Simulation summary

A neutral N interstitial in MgLaPt in P31m (27-atom cell, from the pure elements) was studied in r2SCAN, where its E_form equals -1.25 eV.